Calculated properties

a free-standing (-111) film of 6 cation layers cut from monoclinic (P21/c) HfO2, bare, doped with 2 Sm for Hf and 1 O vacancy per 44 Å² cell, dopants in the middle layers; r2SCAN on r2SCAN+rVV10 geometries (remark: not checked against measurements); solution energy (taking up bixbyite Sm2O3 and giving off monoclinic HfO2): 0.918 eV per Sm; absolute value of the change in the vacuum potential jump on dopant incorporation: 0.64 eV